Within HSE06, N on O's site in amorphous In-Zn oxide (In:Zn = 5:1) (at an O site originally bonded to Zn at 1.90 Å, In at 2.09 Å, In at 2.22 Å) (remark: a learned potential made the glass; not checked against measurements, and a related check on crystals missed; one site in one model) is found to have a reaction energy of filling the O vacancy (negative if favourable) (from ½N2, charge 0 when empty and -1 when filled, Fermi level at the conduction band minimum) of 0.43 eV and a reaction energy of filling the O vacancy (negative if favourable) (from ½N2, charge +2 when empty and -1 when filled, Fermi level at the conduction band minimum) of 3.44 eV.

F on O's site in amorphous InGaZnO4 (at an O site originally bonded to Ga at 1.89 Å, Zn at 1.95 Å, In at 2.12 Å) was studied in r2SCAN (remark: a learned potential made the glass; not checked against measurements; one site in one model), where its reaction energy of filling the O vacancy (negative if favourable) (from ½F2, charge 0 when empty and +1 when filled, Fermi level at the conduction band minimum) equals -5.25 eV and its reaction energy of filling the O vacancy (negative if favourable) (from ½F2, charge +2 when empty and +1 when filled, Fermi level at the conduction band minimum) equals -4.90 eV.

N on O's site in amorphous In-Ga-Zn oxide (In:Ga:Zn = 1:1:2) (at an O site originally bonded to Ga at 1.83 Å, Zn at 1.95 Å, Zn at 1.97 Å, Zn at 2.05 Å) was studied in DD-PBE0 (remark: a learned potential made the glass; not checked against measurements, and a related check on crystals missed; one site in one model), where its reaction energy of filling the O vacancy (negative if favourable) (from ½N2, charge 0 when empty and -1 when filled, Fermi level at the conduction band minimum) equals -0.50 eV and its reaction energy of filling the O vacancy (negative if favourable) (from ½N2, charge +2 when empty and -1 when filled, Fermi level at the conduction band minimum) equals -2.12 eV.

Within DD-PBE0, N on O's site in amorphous In-Ga oxide (In:Ga = 1:5) (at an O site originally bonded to Ga at 1.87 Å, Ga at 1.89 Å, In at 2.13 Å) (remark: a learned potential made the glass; not checked against measurements, and a related check on crystals missed; one site in one model) is found to have a reaction energy of filling the O vacancy (negative if favourable) (from ½N2, charge 0 when empty and -1 when filled, Fermi level at the conduction band minimum) of -1.34 eV.

substitutional F at the O site in a-InGaZnO with In:Ga:Zn = 4:2:3 (3-fold O site, pre-defect bonds to In of 2.05/2.10/2.11 Å) was studied in HSE06 (remark: a learned potential made the glass; not checked against measurements; one site in one model), where its reaction energy of filling the O vacancy (negative if favourable) (from ½F2, charge 0 when empty and +1 when filled, Fermi level at the conduction band minimum) equals -4.19 eV and its reaction energy of filling the O vacancy (negative if favourable) (from ½F2, charge +2 when empty and +1 when filled, Fermi level at the conduction band minimum) equals -4.62 eV.

Within HSE06, one N atom replacing one O atom in amorphous In-Ga oxide (In:Ga atomic ratio 1:1) (3-fold O site, pre-defect bonds to Ga of 1.85/1.88/2.04 Å) (remark: a learned potential made the glass; not checked against measurements, and a related check on crystals missed; one site in one model) is found to have a reaction energy of filling the O vacancy (negative if favourable) (from ½N2, charge 0 when empty and -1 when filled, Fermi level at the conduction band minimum) of -0.19 eV and a reaction energy of filling the O vacancy (negative if favourable) (from ½N2, charge +2 when empty and -1 when filled, Fermi level at the conduction band minimum) of 0.04 eV.

F_O in a-Ga<sub>2</sub>O<sub>3</sub> (3-fold O site, pre-defect bonds to Ga of 1.90/1.90/1.98 Å) was studied in r2SCAN (remark: a learned potential made the glass; not checked against measurements; one site in one model), where its reaction energy of filling the O vacancy (negative if favourable) (from ½F2, charge 0 when empty and +1 when filled, Fermi level at the conduction band minimum) equals -4.36 eV and its reaction energy of filling the O vacancy (negative if favourable) (from ½F2, charge +2 when empty and +1 when filled, Fermi level at the conduction band minimum) equals -5.04 eV.

N on O's site in amorphous In-Ga oxide (In:Ga = 1:2) (mean over 3 sites with 1 In + 2 Ga around the replaced O) was studied in HSE06 (remark: a learned potential made the glass; not checked against measurements, and a related check on crystals missed), where its reaction energy of filling the O vacancy (negative if favourable) (from ½N2, charge 0 when empty and -1 when filled, Fermi level at the conduction band minimum) equals 0.10 eV and its reaction energy of filling the O vacancy (negative if favourable) (from ½N2, charge +2 when empty and -1 when filled, Fermi level at the conduction band minimum) equals 0.45 eV.

Within HSE06, substitutional N at the O site in a-InGaZnO with In:Ga:Zn = 2:1:1 (where the host O atom was bonded to Ga at 1.86 and 1.88 Å, to Zn at 2.10 Å and to In at 2.14 Å) (remark: a learned potential made the glass; not checked against measurements, and a related check on crystals missed; one site in one model) is found to have a reaction energy of filling the O vacancy (negative if favourable) (from ½N2, charge 0 when empty and -1 when filled, Fermi level at the conduction band minimum) of -0.50 eV and a reaction energy of filling the O vacancy (negative if favourable) (from ½N2, charge +2 when empty and -1 when filled, Fermi level at the conduction band minimum) of -0.69 eV.

Within r2SCAN, substitutional F at the O site in a-InGaZnO with In:Ga:Zn = 1:3:6 (O site with d(O–Ga) = 1.79 Å and d(O–Zn) = 1.90, 2.00 Å in the defect-free cell) (remark: a learned potential made the glass; not checked against measurements; one site in one model; a lower form of another sort isn't counted) is found to have a reaction energy of filling the O vacancy (negative if favourable) (from ½F2, charge 0 when empty and +1 when filled, Fermi level at the conduction band minimum) of -4.04 eV and a reaction energy of filling the O vacancy (negative if favourable) (from ½F2, charge +2 when empty and +1 when filled, Fermi level at the conduction band minimum) of -3.48 eV.

Within HSE06, one F atom replacing one O atom in amorphous Ga-Zn oxide (Ga:Zn atomic ratio 5:1) (3-fold O site, pre-defect bonds to Ga of 1.83/1.84/1.92 Å) (remark: a learned potential made the glass; not checked against measurements; one site in one model) is found to have a reaction energy of filling the O vacancy (negative if favourable) (from ½F2, charge 0 when empty and +1 when filled, Fermi level at the conduction band minimum) of -2.43 eV and a reaction energy of filling the O vacancy (negative if favourable) (from ½F2, charge +2 when empty and +1 when filled, Fermi level at the conduction band minimum) of -4.96 eV.

substitutional N at the O site in a-InGaZnO with In:Ga:Zn = 5:1:3 (site-averaged) was studied in HISS (remark: a learned potential made the glass; not checked against measurements, and a related check on crystals missed; the sites that gave a value needn't be typical), where its reaction energy of filling the O vacancy (negative if favourable) (from ½N2, charge 0 when empty and -1 when filled, Fermi level at the conduction band minimum) equals 0.15 eV and its reaction energy of filling the O vacancy (negative if favourable) (from ½N2, charge +2 when empty and -1 when filled, Fermi level at the conduction band minimum) equals -0.01 eV.